Crystal	Space group	System	Theory	Remark	Highest optical phonon frequency at Γ [cm^-1]
MoPt2-type Pt2W	-	under uniaxial strain of -2.25% in the [100] direction	PBEsol	without LO-TO splitting	189
Cs2PtI2Br2	Pmm2	-	r²SCAN	without LO-TO splitting	200
intermetallic Zn3AgCu2	P4/mmm	-	HSE06	doubtful: it relaxed to a cell whose proportions differ from the given one's by over 8%; without LO-TO splitting	189
yttrium lutetium oxide Y3LuO6	P3m1	-	PBEsol	without LO-TO splitting	554